crystal, space group, method, result
Sc5O2, "C2/c, monoclinic", r2SCAN meta-GGA, max. atomic moment 0.27 μB; saturation magnetization 0.00 T; magnitude of the spin polarisation of the Fermi-level density of states 0.00 %; FM stabilisation energy against the most favourable competing order -45 meV per magnetic atom
Ga2GeO5, "P-1, triclinic", G0W0 with the Bethe-Salpeter equation (from r2SCAN), lowest G₀W₀-BSE excitation energy at Q = 0 5.17 eV; calculated binding energy of the exciton associated with the optical gap 0.31 eV
elpasolite Rb2NaFeF6, -, "r2SCAN+U (on a learned potential's structures, which DFT didn't relax again where its forces were small, with any size correction from that potential's own relaxations)", E_m(V_F) along the lowest-barrier path 1.088 eV
TaMo4Si3, "I4/mcm, tetragonal", RPBE, DFT-RPBE CO adsorption energy -2.089 eV